DFT results

Si, substitutional nickel atom (Ni_Si) | hybrid DFT (HSE06) (remark: unreliable, as a larger cell changes the relaxation energy greatly; this method missed its lab check on levels) | mean phonon energy (hole capture at charge -1): 37 meV